Simulation summary

Calculations on the Al–Al complex (AlC–AlC) in cubic diamond (carbon) (charge +1, spin 1/2, about Cs symmetry, nucleus: C with 4 C at 1.53 to 1.56 Å, 2.4 Å from the atom with the most spin) with DD-PBE0 on HSE06 geometries yield a carbon-13 contact hyperfine coupling of 14.4 MHz, a dipolar ¹³C hyperfine coupling constant T (A∥ = a_iso + 2T) of 4.48 MHz and a spin-up minus spin-down electron count in the atom's Voronoi cell of 0.031 electrons.